Crystal	Case	Method	Remark	⁶⁷Zn quadrupolar coupling constant C_Q [MHz]	Asymmetry parameter η of the electric field gradient tensor
amorphous InGaZnO4	Zn atom (bonded to 4 O; 3.83 Å from the defect) at an O vacancy holding two H (charge +2; as one H on metal and a hydroxyl; the missing O was bonded to 1 In, 1 Ga and 1 Zn; nearest metals Zn at 1.9 Å, Ga at 2.0 Å, In at 2.5 Å, Ga at 2.7 Å and Ga at 3.1 Å)	r²SCAN	such values missed their lab check; a learned potential made the glass	20.7	0.38